First-principles data

Task: estimate the harmonic transition-state theory on rev-vdW-DF2 result for the reaction Rh(hfac)* + O* → Rh* + CF3C(O)2CHC(CF3)O* on Rh(100) (hfac: hexafluoroacetylacetonate) (remark: this method missed its lab check on barriers; the saddle is only one stage's, and another may be higher; the barrier may be too low, as DFT didn't follow the whole path; the barrier may be far too high, as the path may not begin at the reactant's lowest pose; DFT didn't follow the whole path).
Answer: log10 of the reverse reaction rate per site in s⁻¹ at unit coverages and 300 °C 5.8

Task: estimate the harmonic transition-state theory on rev-vdW-DF2 result for the reaction Al(CH3)3* → Al(CH3)2* + CH3* on Al-terminated γ-TiAl(110) precovered with 3.7 CH3CH(CH3)O per nm² (1.37 nm² cell) (remark: this method missed its lab check on clean surfaces' barriers; the layer rearranges into a higher form than its reference, and a lower one may exist; the search may have missed a lower arrangement of the layer; the barrier may be far too high, as the top wasn't joined to the reactant; no saddle, as the path falls straight to the products).
Answer: log10 of the reverse reaction rate per site in s⁻¹ at unit coverages and 300 °C -0.7 and log10 of the probability of reaction per impinging gas molecule at 300 °C, provided the layer does not block it -8.7

Q: What does harmonic transition-state theory on rev-vdW-DF2 give for the reaction Ru(Cp)* + O* → Ru(cyclo[CCHCHCHCH])* + OH* on Ru(0001) (remark: this method missed its lab check on barriers; an adsorbate's ring lies on the surface, and has nearly left its metal)?
A: The log10 of the reverse reaction rate per site in s⁻¹ at unit coverages and 300 °C is 2.4.

Q: What does harmonic transition-state theory on rev-vdW-DF2 give for the reaction Si3H8* + I* -> SiH3SiH2SiH2* + HI* on silicon-terminated Mo3Si(110) precovered with 5.9 I/nm² (surface cell area 1.35 nm²) (remark: this method missed its lab check on clean surfaces' barriers; the layer rearranges into a higher form than its reference, and a lower one may exist)?
A: The log10 of the reverse reaction rate per site in s⁻¹ at unit coverages and 300 °C is -1.5.

Task: estimate the harmonic transition-state theory on optB88-vdW//rev-vdW-DF2 result for the surface reaction SiH2I2* → SiHI2* + H* on CsCl-type RuSi (110), Ru/Si-terminated, carrying 7.2 Cl per nm² beforehand (surface cell area 0.97 nm²) (remark: the same calculation in rev-vdW-DF2 missed its lab check on clean surfaces' barriers; the layer rearranges into a higher form than its reference, and a lower one may exist; the surface itself rearranges).
Answer: log10 of the reverse reaction rate per site in s⁻¹ at unit coverages and 300 °C 5.7

Task: estimate the harmonic transition-state theory on RPBE//rev-vdW-DF2 result for the dissociation of adsorbed SiHCl3 into adsorbed SiHCl2 and Cl on Br-covered, Si-terminated tetragonal MoSi2(112) (6.5 Br nm⁻²) (surface cell area 1.24 nm²) (remark: the surface itself rearranges; the layer rearranges into a higher form than its reference, and a lower one may exist; the layer has a lower arrangement that the search missed; the barrier may be too high, as the path starts above the reactants' lowest state; counts from the reactant's rearranged layer; the top may be too high, as its layer is in a higher form than the reactant's).
Answer: log10 of the reverse reaction rate per site in s⁻¹ at unit coverages and 300 °C -3.7

Task: estimate the harmonic transition-state theory on optB88-vdW//rev-vdW-DF2 result for elimination of the cyclopentadienyl ligand from surface-bound Al(CH3CH(CH2)CH3)2(cyclopentadienyl), leaving Al(CH3CH(CH2)CH3)2* and cyclopentadienyl* on the Al-terminated (10-11) face of Ni2Al3 (remark: the same calculation in rev-vdW-DF2 missed its lab check on barriers).
Answer: log10 of the reverse reaction rate per site in s⁻¹ at unit coverages and 300 °C 5.1 and log10 γ at 300 °C, γ = reaction probability per gas-surface collision 0.0

Q: What does harmonic transition-state theory on RPBE//rev-vdW-DF2 give for the reaction Al(iPr-amd)(CH3)2* → Al(CH3)2* + iPr-amd* on Al/Cu-terminated η2-CuAl(001) (axes b < c < a) (iPr-amd: N,N'-diisopropylacetamidinate)?
A: The log10 of the reverse reaction rate per site in s⁻¹ at unit coverages and 300 °C is 2.2 and the log10 γ at 300 °C, γ = reaction probability per gas-surface collision is -19.1.

Q: What does harmonic transition-state theory on optB88-vdW//rev-vdW-DF2 give for elimination of the cyclopentadienyl ligand from surface-bound Al(N(CH3)2)2(cyclopentadienyl), leaving Al(N(CH3)2)2* and cyclopentadienyl* on the Al-terminated (100) face of NiAl (remark: the same calculation in rev-vdW-DF2 missed its lab check on barriers)?
A: The log10 of the reverse reaction rate per site in s⁻¹ at unit coverages and 300 °C is 2.2 and the log10 γ at 300 °C, γ = reaction probability per gas-surface collision is 0.0.

Task: estimate the harmonic transition-state theory on rev-vdW-DF2 result for the reaction [CH3][N]1[SiH]2[N]([CH3])[C]12[CH3]* → [CH3][N]1[Si]2[N]([CH3])[C]12[CH3]* + H* on Ni(111) (remark: this method missed its lab check on barriers; it probably has a faster way to split).
Answer: log10 of the reverse reaction rate per site in s⁻¹ at unit coverages and 300 °C 10.1 and log10 γ at 300 °C, γ = reaction probability per gas-surface collision 0.0

Task: estimate the harmonic transition-state theory on rev-vdW-DF2 result for the reaction SiH4* + Cl* → SiH3* + HCl* on Ir(111) precovered with 7.8 Cl per nm² (1.03 nm² cell) (remark: this method missed its lab check on clean surfaces' barriers; a bond is so stretched that an adsorbate may be little more than its pieces; the layer rearranges into a higher form than its reference, and a lower one may exist; an adsorbed state may be short-lived; the search may have missed a lower arrangement of the layer; only an estimate, as no saddle converged).
Answer: log10 of the reverse reaction rate per site in s⁻¹ at unit coverages and 300 °C 2.4

Task: estimate the harmonic transition-state theory on RPBE//rev-vdW-DF2 result for the reaction Mo(C6H6)2* + O* → Mo(cyclo[CCHCHCHCHCH])(C6H6)* + OH* on Mo(111) (remark: an adsorbate's ring lies on the surface, and has nearly left its metal).
Answer: log10 of the reverse reaction rate per site in s⁻¹ at unit coverages and 300 °C -16.5

Task: estimate the harmonic transition-state theory on optB88-vdW//rev-vdW-DF2 result for the elementary step WCl6(ads) + Si(ads) → WCl5(ads) + SiCl(ads) on Si-terminated tetragonal WSi2(112) at a precoverage of 14.5 Si nm⁻² (surface cell area 1.24 nm²) (remark: the same calculation in rev-vdW-DF2 missed its lab check on clean surfaces' barriers; the surface itself rearranges; the layer rearranges into a lower form than its reference; the search may have missed a lower arrangement of the layer).
Answer: log10 of the reverse reaction rate per site in s⁻¹ at unit coverages and 300 °C -8.4

Q: What does harmonic transition-state theory on optB88-vdW//rev-vdW-DF2 give for the reaction Cu(CF3C(O)CC(CF3)O)(cod)* → Cu(cod)* + CF3C(O)CC(CF3)O* on Cu(111) (cod: 1,5-cyclooctadiene) (remark: the same calculation in rev-vdW-DF2 missed its lab check on barriers; a lower minimum than the products' lies just after the saddle; no saddle, as the path falls straight to the products)?
A: The log10 of the reverse reaction rate per site in s⁻¹ at unit coverages and 300 °C is 12.5.

Q: What does harmonic transition-state theory on r2SCAN+rVV10//rev-vdW-DF2 give for SiH3CH3(ads) → CH3(ads) + SiH3(ads) on NbSi2(10-12) (Si termination, Br precoverage 6.5 nm⁻²) (surface cell area 1.53 nm²) (remark: the same calculation in rev-vdW-DF2 missed its lab check on clean surfaces' barriers; the surface itself rearranges; the layer rearranges into a higher form than its reference, and a lower one may exist)?
A: The log10 of the reverse reaction rate per site in s⁻¹ at unit coverages and 300 °C is -0.7 and the log10 of the probability of reaction per impinging gas molecule at 300 °C, provided the layer does not block it is -18.0.

Q: What does harmonic transition-state theory on r2SCAN+rVV10//rev-vdW-DF2 give for the elementary step Si3H8* → SiH3SiH2SiH2* + H* on CoSi(100) (Co/Si termination, CO precoverage 3.4 nm⁻²) (surface cell area 1.17 nm²) (remark: the same calculation in rev-vdW-DF2 missed its lab check on clean surfaces' barriers; an adsorbate has partly split; the slab's lower magnetic state isn't used)?
A: The log10 of the reverse reaction rate per site in s⁻¹ at unit coverages and 300 °C is 5.5.